Simulation summary

* low quartz (SiO2), -0.5% (0001) biaxial strain: DFT (PBE) lowest optical phonon at the zone centre (negative if imaginary) 117.5 cm⁻¹
* ordered WSe0.5Te1.5, two-dimensional crystal: rev-vdW-DF2 lowest optical phonon at the zone centre (negative if imaginary) 73.33 cm⁻¹
* Ga4InN5 (R-3m): DFT (PBEsol) lowest optical phonon at the zone centre (negative if imaginary) 86.19 cm⁻¹
* In2MoO6 (P42/mnm, No. 136): CHGNet 0.3.0 (machine-learned potential) lowest optical phonon at the zone centre (negative if imaginary) 42.90 cm⁻¹
* Pd3AgSn (R3m): DFT (PBE) lowest optical phonon at the zone centre (negative if imaginary) 37.85 cm⁻¹
* RbK2Mn2F7 (I4/mmm, No. 139), +0.5% (001) biaxial strain: r2SCAN meta-GGA (remark: not the ground state) lowest optical phonon at the zone centre (negative if imaginary) 61.33 cm⁻¹
* ordered Ta0.25Nb0.75C (Pmm2, No. 25): MACE-MPA-0 (machine-learned potential) lowest optical phonon at the zone centre (negative if imaginary) 78.08 cm⁻¹
* TlAlSSe (R3m, No. 160), +1.5% (0001) biaxial strain: DFT (PBEsol) lowest optical phonon at the zone centre (negative if imaginary) 45.42 cm⁻¹
* HfS2, two-dimensional crystal, in-plane εxx = εyy = +2.25%: MS2 lowest optical phonon at the zone centre (negative if imaginary) 150.4 cm⁻¹
* AlN (F-43m), +1.6% biaxial strain in the (001) plane, other dimensions held: DFT (PBE) lowest optical phonon at the zone centre (negative if imaginary) 602.4 cm⁻¹, mean electronic relative permittivity 4.728; vs experimental value: unstrained AlN (zinc blende, F-43m): electronic permittivity 4.2
* CoCuCr4O8 (F-43m): MACE-MPA-0 (machine-learned potential) (remark: not the ground state) lowest optical phonon at the zone centre (negative if imaginary) 116.0 cm⁻¹
* ordered CdS0.5Se0.5 (P3m1, No. 156), +3% biaxial strain parallel to (11-20), zero out-of-plane strain: Stillinger-Weber (force field) lowest optical phonon at the zone centre (negative if imaginary) 81.58 cm⁻¹
* Ag3Bi2SbO6 (P-3m1, No. 164): SevenNet-l3i5 (machine-learned potential) lowest optical phonon at the zone centre (negative if imaginary) -195.8 cm⁻¹
* CsCl-type IrAl, -1% strain applied along the [111] axis: MACE-MPA-0 (machine-learned potential) lowest optical phonon at the zone centre (negative if imaginary) 253.4 cm⁻¹
* Ir2PtNiAl4 (Pm, No. 6): PET-OMat-S (machine-learned potential) lowest optical phonon at the zone centre (negative if imaginary) 77.48 cm⁻¹
* HfSnTe2Se2 (C2, No. 5): PET-MAD-S 1.6+D3(BJ) (machine-learned potential) lowest optical phonon at the zone centre (negative if imaginary) 35.86 cm⁻¹
* Ga4TeSeS2 (P3m1, No. 156), -3% biaxial strain parallel to (0001), zero out-of-plane strain: PET-MAD-S 1.6+D3(BJ) (machine-learned potential) lowest optical phonon at the zone centre (negative if imaginary) 22.88 cm⁻¹
* 2H-WSe2, ε = -3.6% along [0001], all other strain components zero: optB88-vdW lowest optical phonon at the zone centre (negative if imaginary) 29.29 cm⁻¹
* GeSi5C6 (P3m1), -4.5% biaxial strain in the (0001) plane, other dimensions held: SevenNet-l3i5 (machine-learned potential) lowest optical phonon at the zone centre (negative if imaginary) 102.3 cm⁻¹
* MnCd2Al (Fm-3m, No. 225): PET-OMat-S (machine-learned potential) lowest optical phonon at the zone centre (negative if imaginary) 107.0 cm⁻¹
* HfZrO4 (P-4m2): MACE-MPA-0+D3(BJ) (machine-learned potential) lowest optical phonon at the zone centre (negative if imaginary) 66.82 cm⁻¹
* ordered Mo0.5W0.5S2, two-dimensional crystal: Stillinger-Weber (force field) lowest optical phonon at the zone centre (negative if imaginary) 141.7 cm⁻¹
* Pt2BC2 (I4/mmm, No. 139): DFT (PBE) lowest optical phonon at the zone centre (negative if imaginary) -321.4 cm⁻¹
* Mg2Cd2Se3Te (P3m1): SevenNet-0 (machine-learned potential) lowest optical phonon at the zone centre (negative if imaginary) 29.57 cm⁻¹
* W2MoCrN4 (P-3m1, No. 164): DFT-LDA (remark: doubtful) lowest optical phonon at the zone centre (negative if imaginary) 102.3 cm⁻¹
* Al4P2AsSb (Pmm2, No. 25), -3% biaxial strain parallel to (010), zero out-of-plane strain: DFT (PBEsol) lowest optical phonon at the zone centre (negative if imaginary) 57.12 cm⁻¹
* RhPd (P4/mmm, No. 123), -1.2% strain applied along the [110] axis: MACE-MPA-0 (machine-learned potential) lowest optical phonon at the zone centre (negative if imaginary) 135.5 cm⁻¹
* AlBN2 (P-4m2, No. 115): DFT-LDA lowest optical phonon at the zone centre (negative if imaginary) 431.1 cm⁻¹, mean electronic relative permittivity 4.775, long-wavelength refractive index (mean over directions) 2.185, birefringence (extraordinary less ordinary index) 0.007
* ordered Ge0.75Si0.25 (R3m, No. 160), -1% (10-10) biaxial strain: PET-OMAD-S (machine-learned potential) lowest optical phonon at the zone centre (negative if imaginary) 61.99 cm⁻¹
* ordered Ta0.2Nb0.8C (P-6m2, No. 187): PET-OMAD-S (machine-learned potential) lowest optical phonon at the zone centre (negative if imaginary) 65.19 cm⁻¹
* ordered Mg0.5Hg0.5S (R3m, No. 160), -1.6% strain applied along the [11-20] axis: PET-MAD-S 1.6 (machine-learned potential) lowest optical phonon at the zone centre (negative if imaginary) 45.49 cm⁻¹
* ZrTaN2 (P-3m1, No. 164): r2SCAN meta-GGA lowest optical phonon at the zone centre (negative if imaginary) 142.8 cm⁻¹